Calculated properties

Formula, Case, Method, Remark, Smallest-magnitude principal value of the ¹¹¹Cd hyperfine tensor [MHz], Intermediate-magnitude principal value of the ¹¹¹Cd hyperfine tensor [MHz], Largest-magnitude eigenvalue of the ¹¹¹Cd hyperfine tensor A [MHz]
GaN, "Cd-Ga pair (Cd_{Ga}–Ga_{i}), charge +1, spin 1/2, about Cs symmetry, nucleus: Cd with 3 N at 2.05 to 2.21 Å and 1 Ga at 2.43 Å, part of the defect, 2.43 Å from the atom with the most spin", HSE06, this charge is never the stable one; the isotropic part lacks core polarization, -4.54, 35.6, 35.8